First-principles data

Within GGA-PBEsol, a single B adatom on Mo(211) (remark: the same calculation in r2SCAN+rVV10 missed its lab check on barriers; the saddle lies beneath the surface) is found to have a hopping diffusion barrier in the second easiest direction of 1.883 eV.